[r²SCAN+rVV10] NaCmTe2 (space group R-3m): electron effective mass for density of states calculations = 1.0 m0, N_c at 300 K = 2.5e+19 cm^-3, energy separation to the next conduction band of the same spin = 0.35 eV, hole effective mass = 0.65 m0, hole density-of-states effective mass = 0.92 m0, effective DOS N_v (T = 300 K) = 2.2e+19 cm^-3
[r2SCAN] Cs3 H7 Os1 (space group Fmm2, orthorhombic): electron effective mass for density of states calculations = 0.79 m0, N_c at 300 K = 1.8e+19 cm^-3, energy separation to the next conduction band = 0.22 eV, hole effective mass = 13 m0, hole density-of-states effective mass = 16 m0, effective DOS N_v (T = 300 K) = 1.6e+21 cm^-3
[r2SCAN] CsEu(SO4)2 (space group P-3): electron effective mass for density of states calculations = 5.7 m0, N_c at 300 K = 3.4e+20 cm^-3, energy separation to the opposite-spin conduction band minimum = 3.98 eV, hole effective mass = 13 m0, hole density-of-states effective mass = 12 m0, effective DOS N_v (T = 300 K) = 1e+21 cm^-3
[r²SCAN+rVV10] BaCaTe2 (space group R3m): electron effective mass for density of states calculations = 1.3 m0, N_c at 300 K = 3.8e+19 cm^-3, energy separation to the next conduction band = 1.65 eV, hole effective mass = 0.42 m0, hole density-of-states effective mass = 0.58 m0, effective DOS N_v (T = 300 K) = 1.1e+19 cm^-3
[r²SCAN+rVV10] C₅H₁₁Cl₂O₃V (space group P1̄, triclinic): electron effective mass for density of states calculations = 22 m0, N_c at 300 K = 2.5e+21 cm^-3, energy separation to the next conduction band = 0.11 eV, hole effective mass = 17 m0, hole density-of-states effective mass = 12 m0, effective DOS N_v (T = 300 K) = 1e+21 cm^-3
[r²SCAN+U] Ba1 F7 W1 (space group P2₁/c, monoclinic): electron effective mass for density of states calculations = 24 m0, N_c at 300 K = 2.9e+21 cm^-3, energy separation to the next conduction band of the same spin = 0.00 eV, energy separation to the opposite-spin conduction band minimum = 0.48 eV, hole density-of-states effective mass = 16 m0, effective DOS N_v (T = 300 K) = 1.6e+21 cm^-3
[r²SCAN+rVV10] C₁₆H₁₁NO (space group P1̄, triclinic): electron effective mass for density of states calculations = 7.4 m0, N_c at 300 K = 5e+20 cm^-3, energy separation to the next conduction band = 0.22 eV, hole effective mass = 6.6 m0, hole density-of-states effective mass = 6.8 m0, effective DOS N_v (T = 300 K) = 4.4e+20 cm^-3
[r²SCAN+rVV10] C₁₂H₁₂ClNO₂S₃ (space group P1̄, triclinic): electron effective mass for density of states calculations = 4.4 m0, N_c at 300 K = 2.4e+20 cm^-3, energy separation to the next conduction band = 0.08 eV, hole effective mass = 4.4 m0, hole density-of-states effective mass = 3.8 m0, effective DOS N_v (T = 300 K) = 1.9e+20 cm^-3
[r²SCAN+rVV10] elpasolite Cs₂NaYBr₆: electron effective mass for density of states calculations = 4.2 m0, N_c at 300 K = 2.2e+20 cm^-3, energy separation to the next conduction band = 0.00 eV, hole effective mass = 1.8 m0, hole density-of-states effective mass = 6.9 m0, effective DOS N_v (T = 300 K) = 4.6e+20 cm^-3
[r²SCAN+rVV10] sulfuryl fluoride (space group P4₁2₁2, tetragonal): electron effective mass for density of states calculations = 0.71 m0, N_c at 300 K = 1.5e+19 cm^-3, energy separation to the next conduction band = 0.75 eV, hole effective mass = 49 m0, hole density-of-states effective mass = 38 m0, effective DOS N_v (T = 300 K) = 5.8e+21 cm^-3
[r2SCAN] Ca1 Cd1 Li2 Sb2 (space group Pmc2₁, orthorhombic): electron effective mass for density of states calculations = 0.92 m0, N_c at 300 K = 2.2e+19 cm^-3, energy separation to the next conduction band = 0.25 eV, hole effective mass = 0.39 m0, hole density-of-states effective mass = 1.4 m0, effective DOS N_v (T = 300 K) = 4e+19 cm^-3
[r²SCAN+rVV10] Pu3 Rb4 S8 Sc1 (space group R3̄m, rhombohedral): electron effective mass for density of states calculations = 17 m0, N_c at 300 K = 1.8e+21 cm^-3, energy separation to the next conduction band of the same spin = 0.00 eV, energy separation to the opposite-spin conduction band minimum = 0.45 eV, hole effective mass = 49 m0, hole density-of-states effective mass = 14 m0
[r2SCAN] K2ScPuO6 (space group Fm-3m): electron effective mass for density of states calculations = 17 m0, N_c at 300 K = 1.8e+21 cm^-3, energy separation to the next conduction band of the same spin = 0.00 eV, hole effective mass = 6.5 m0, hole density-of-states effective mass = 27 m0, effective DOS N_v (T = 300 K) = 3.5e+21 cm^-3
[r²SCAN+rVV10] Cs2 Hf1 Se3 (space group Cmcm, orthorhombic): electron effective mass for density of states calculations = 1.5 m0, N_c at 300 K = 4.7e+19 cm^-3, energy separation to the next conduction band = 0.79 eV, hole effective mass = 0.55 m0, hole density-of-states effective mass = 1.9 m0, effective DOS N_v (T = 300 K) = 6.6e+19 cm^-3
[r²SCAN+U] MgV2O2F6 (space group C2): electron effective mass for density of states calculations = 5.5 m0, N_c at 300 K = 3.2e+20 cm^-3, energy separation to the next conduction band of the same spin = 0.39 eV, energy separation to the opposite-spin conduction band minimum = 0.86 eV, hole effective mass = 16 m0, hole density-of-states effective mass = 11 m0
[r²SCAN+rVV10] Ba3 Ce1 Se7 (space group Imm2, orthorhombic): electron effective mass for density of states calculations = 26 m0, N_c at 300 K = 3.2e+21 cm^-3, energy separation to the next conduction band = 0.00 eV, hole effective mass = 2.2 m0, hole density-of-states effective mass = 6.0 m0, effective DOS N_v (T = 300 K) = 3.7e+20 cm^-3
[r²SCAN+rVV10] Al7 Se10 (space group R32, rhombohedral): electron effective mass for density of states calculations = 1.5 m0, N_c at 300 K = 4.7e+19 cm^-3, energy separation to the next conduction band = 0.17 eV, hole effective mass = 5.2 m0, hole density-of-states effective mass = 10 m0, effective DOS N_v (T = 300 K) = 7.9e+20 cm^-3
[r²SCAN+U+rVV10] Ba2CoBr6 (space group P21/c): electron effective mass for density of states calculations = 24 m0, N_c at 300 K = 2.9e+21 cm^-3, energy separation to the next conduction band of the same spin = 0.47 eV, hole effective mass = 18 m0, hole density-of-states effective mass = 13 m0, effective DOS N_v (T = 300 K) = 1.1e+21 cm^-3
[r²SCAN+rVV10] BaSiSe3 (space group C2/m): electron effective mass for density of states calculations = 2.3 m0, N_c at 300 K = 8.7e+19 cm^-3, energy separation to the next conduction band = 0.10 eV, hole effective mass = 1.2 m0, hole density-of-states effective mass = 3.0 m0, effective DOS N_v (T = 300 K) = 1.3e+20 cm^-3
[r2SCAN] Li2CeSbS4 (space group Imma): electron effective mass for density of states calculations = 1.5 m0, N_c at 300 K = 4.8e+19 cm^-3, energy separation to the next conduction band of the same spin = 0.00 eV, energy separation to the opposite-spin conduction band minimum = 0.06 eV, hole effective mass = 39 m0, hole density-of-states effective mass = 14 m0
[r2SCAN] Ag1 Nb3 O8 (space group P2₁/c, monoclinic): electron effective mass for density of states calculations = 11 m0, N_c at 300 K = 8.7e+20 cm^-3, energy separation to the next conduction band = 0.00 eV, hole effective mass = 6.8 m0, hole density-of-states effective mass = 7.9 m0, effective DOS N_v (T = 300 K) = 5.6e+20 cm^-3
[r2SCAN] F8 K2 Sn1 (space group C2/m, monoclinic): electron effective mass for density of states calculations = 40 m0, N_c at 300 K = 6.3e+21 cm^-3, energy separation to the next conduction band = 2.67 eV, hole effective mass = 13 m0, hole density-of-states effective mass = 12 m0, effective DOS N_v (T = 300 K) = 1e+21 cm^-3
[r²SCAN+rVV10] TlGa2PaCl8 (space group P2/m): electron effective mass for density of states calculations = 25 m0, N_c at 300 K = 3.1e+21 cm^-3, energy separation to the next conduction band = 0.19 eV, hole effective mass = 6.0 m0, effective hole mass in the layer plane = 4.9 m0, hole density-of-states effective mass = 8.4 m0
[r²SCAN+rVV10] Cd1 Cl8 In6 (space group R3̄, rhombohedral): electron effective mass for density of states calculations = 5.2 m0, N_c at 300 K = 2.9e+20 cm^-3, energy separation to the next conduction band = 0.10 eV, hole effective mass = 1.8 m0, hole density-of-states effective mass = 6.1 m0, effective DOS N_v (T = 300 K) = 3.7e+20 cm^-3
[r2SCAN] Cu1 F8 Li2 Ru1 (space group Cmmm, orthorhombic): electron effective mass for density of states calculations = 15 m0, N_c at 300 K = 1.5e+21 cm^-3, energy separation to the next conduction band of the same spin = 0.06 eV, hole effective mass = 4.3 m0, hole density-of-states effective mass = 11 m0, effective DOS N_v (T = 300 K) = 9e+20 cm^-3
[r²SCAN+rVV10] C12H14O2S (space group P21): electron effective mass for density of states calculations = 6.4 m0, N_c at 300 K = 4.1e+20 cm^-3, energy separation to the next conduction band = 0.00 eV, hole effective mass = 9.1 m0, hole density-of-states effective mass = 6.8 m0, effective DOS N_v (T = 300 K) = 4.5e+20 cm^-3
[r²SCAN+rVV10] C10H22N4S2 (space group P21/c): electron effective mass for density of states calculations = 2.5 m0, N_c at 300 K = 9.8e+19 cm^-3, energy separation to the next conduction band = 0.03 eV, hole effective mass = 5.1 m0, hole density-of-states effective mass = 5.9 m0, effective DOS N_v (T = 300 K) = 3.6e+20 cm^-3
[r²SCAN+U] Li4CrPaO6 (space group C2): electron effective mass for density of states calculations = 17 m0, N_c at 300 K = 1.7e+21 cm^-3, energy separation to the next conduction band of the same spin = 0.01 eV, hole effective mass = 15 m0, hole density-of-states effective mass = 13 m0, effective DOS N_v (T = 300 K) = 1.1e+21 cm^-3
[r2SCAN] pyrochlore-type lanthanum zirconate: electron effective mass for density of states calculations = 1.3 m0, N_c at 300 K = 3.6e+19 cm^-3, energy separation to the next conduction band = 0.46 eV, hole effective mass = 1.8 m0, hole density-of-states effective mass = 6.0 m0, effective DOS N_v (T = 300 K) = 3.7e+20 cm^-3
[r²SCAN+rVV10] C₁₀H₇Cl₂NO (space group P1̄, triclinic): electron effective mass for density of states calculations = 9.5 m0, N_c at 300 K = 7.3e+20 cm^-3, energy separation to the next conduction band = 0.13 eV, hole effective mass = 4.6 m0, hole density-of-states effective mass = 5.9 m0, effective DOS N_v (T = 300 K) = 3.6e+20 cm^-3
[r²SCAN+U] O4 Pr1 U1 (space group R3̄m, rhombohedral): electron effective mass for density of states calculations = 14 m0, N_c at 300 K = 1.3e+21 cm^-3, energy separation to the next conduction band of the same spin = 0.05 eV, hole effective mass = 4.6 m0, hole density-of-states effective mass = 7.2 m0, effective DOS N_v (T = 300 K) = 4.9e+20 cm^-3
[r²SCAN+rVV10] AgCuIn2Te4 (space group I-4): electron effective mass for density of states calculations = 0.058 m0, N_c at 300 K = 3.5e+17 cm^-3, energy separation to the next conduction band = 1.24 eV, hole effective mass = 0.53 m0, hole density-of-states effective mass = 1.5 m0, effective DOS N_v (T = 300 K) = 4.7e+19 cm^-3